DFT results

cubic Ni10Pd6B in Im-3m, (111) surface, slab: large / DFT-r2SCAN / r2SCAN Ead(NH3): -1.33 eV
monoclinic Bi6MoO9Cl6 in C2/m, (001) surface / band alignment in G0W0 (on r2SCAN's bands) / E_vac − E_VBM at the G0W0 level: 9.04 eV / G0W0 electron affinity of the most stable surface: 6.83 eV
HfCl4 in P2/c / r2SCAN+rVV10 / magnetization M: 0.00 μB per atom
Sc4Sn3O12 in P-1 / DFT-HSE06 / calculated band gap: 4.78 eV